DFT results

Within vdW-DF3-opt1, ZnCdMg2Se4 [No. 25] is found to have a ΔE_f of -0.93 eV atom⁻¹.
Within rev-vdW-DF2, Pt4TaHf [No. 47] (remark: doubtful: it includes the strain energy of another functional's geometry) is found to have a ΔE_f of -0.91 eV atom⁻¹.
Within GGA-PBEsol, ordered Sn0.2Si0.8 [No. 12] is found to have a ΔE_f of 0.08 eV atom⁻¹.
Within GGA-PBEsol, Cs3SO4F [No. 215] is found to have a ΔE_f of -2.10 eV atom⁻¹.
Within TM, GaPdBa2 [No. 160] (remark: doubtful: it includes the strain energy of another functional's geometry) is found to have a ΔE_f of -0.45 eV atom⁻¹.
PbMg3Se2Te2 [Amm2] was studied in GGA-PBEsol, where its ΔE_f equals -0.81 eV atom⁻¹.
Within SevenNet-0 (machine-learned potential), TiTaC [No. 157] is found to have a ΔE_f of -0.70 eV atom⁻¹.
HfW5Ga2 [P-4m2] was studied in SOGGA, where its ΔE_f equals -0.01 eV atom⁻¹.
Within MS0, ZnRh3 [No. 221] is found to have a ΔE_f of -0.08 eV atom⁻¹.
Within HSE, Al2AgPt2Zr3Mg [No. 38] is found to have a ΔE_f of -0.77 eV atom⁻¹.
Ga2CuAgTe3S [No. 8] was studied in r²SCAN, where its ΔE_f equals -0.38 eV atom⁻¹.
Within TPSS, Ca3GeO [Imma] (remark: doubtful: it includes the strain energy of another functional's geometry) is found to have a ΔE_f of -1.63 eV atom⁻¹.
Within TM, AlRh2La2Si [No. 99] is found to have a ΔE_f of -0.87 eV atom⁻¹.
Within MACE-MPA-0 (machine-learned potential), BaBO3 [No. 1] is found to have a ΔE_f of -2.53 eV atom⁻¹.
AlNb4GeC2 [No. 187] was studied in GGA-PBEsol, where its ΔE_f equals -0.60 eV atom⁻¹.
Within SCAN, Ge3Se4O2 [No. 1] (remark: doubtful: it includes the strain energy of another functional's geometry) is found to have a ΔE_f of -0.63 eV atom⁻¹.
IrKTe2 [No. 194] was studied in HSE (remark: doubtful: it includes the strain energy of another functional's geometry), where its ΔE_f equals -0.70 eV atom⁻¹.
antiperovskite Lu3AlC [Pm-3m] was studied in GGA-PBEsol, where its ΔE_f equals -0.48 eV atom⁻¹.
GaAl4P4Bi [R3m] was studied in PBEsol+D3(BJ) (remark: doubtful: it includes the strain energy of another functional's geometry), where its ΔE_f equals -0.26 eV atom⁻¹.
Within GGA-PBEsol, BiYK2Se4 [No. 10] is found to have a ΔE_f of -1.28 eV atom⁻¹.
NiCu2Mo [No. 123] was studied in MACE-MPA-0 (machine-learned potential) (remark: doubtful: it relaxed to a cell whose proportions differ from the given one's by over 8%), where its ΔE_f equals 0.38 eV atom⁻¹.
FeBiB2O6 [No. 148] was studied in GGA-PBEsol (remark: not the ground state), where its ΔE_f equals -1.85 eV atom⁻¹.
Mo2ZrWS8 [No. 187] was studied in HSE06+D3(BJ), where its ΔE_f equals -1.12 eV atom⁻¹.
MoP4 [No. 12] was studied in r²SCAN, where its ΔE_f equals -0.33 eV atom⁻¹.